Simulation summary

Task: estimate the GGA-PBEsol result for Ni7Cu5 in Pmm2.
Answer: net spin moment 0.22 μB per atom

Task: estimate the HSE result for the (11-20) surface plane of rhombohedral In₃Te in R-3m (8.2 Å thin film).
Answer: electron work function 3.95 eV

Task: estimate the GGA-PBEsol result for a neutral Mg vacancy (site 2 of 2) in Mg2YSi2 in P4/mmm (30-atom cell).
Answer: mean density of states in a window of roughly ±0.4 eV centred on EF 0.330 states/eV per atom

Q: What does BEEF-vdW give for monoclinic Sc₂Sb₂SeS₅ in Pm?
A: The electron band mass is 0.88 m_e.